{"compound": "pseudomorphic Cu on Au(111)", "method": "PBEsol", "remark": "the same calculation in r2SCAN+rVV10 missed its lab check on wetting", "energy change per atom on transferring metal from its unstrained bulk to monolayer 1 (negative when it wets) [eV]": 0.48, "incremental formation energy per atom of layer 2 vs. unstrained bulk metal [eV]": 0.17, "incremental formation energy per atom of layer 3 vs. unstrained bulk metal [eV]": 0.24, "change in surface energy on adding the first monolayer, relative to the bulk metal [J m-2]": 1.07, "adsorption energy per atom of the first monolayer, free-atom reference (positive = exothermic) [eV]": 3.59, "subsurface burial energy of the first monolayer, per atom (negative if burial is favored) [eV]": -0.51}
{"compound": "coherently strained Ni on Ir(110)", "method": "RPBE", "remark": "the same calculation in r2SCAN+rVV10 missed its lab check on wetting", "energy change per atom on transferring metal from its unstrained bulk to monolayer 1 (negative when it wets) [eV]": -0.39, "incremental formation energy per atom of layer 2 vs. unstrained bulk metal [eV]": 0.14, "change in surface energy on adding the first monolayer, relative to the bulk metal [J m-2]": -0.58, "adsorption energy per atom of the first monolayer, free-atom reference (positive = exothermic) [eV]": 4.52, "subsurface burial energy of the first monolayer, per atom (negative if burial is favored) [eV]": 0.59}